DFT results

## clean Cu(110) + 5.6 Br/nm², recoil ejection of Br from the surface, outermost surface Br, 2-fold coordinated to Cu, kicked straight out along the normal, lateral cell area 0.72 nm², 0 K
r2SCAN results
mean Br–Cu anchoring bond length, pre-kick: 2.36 Å
net Bader charge of the kicked bromine atom prior to recoil: -0.42 e
mean Bader charge on the bonded Cu neighbors before the kick: 0.18 e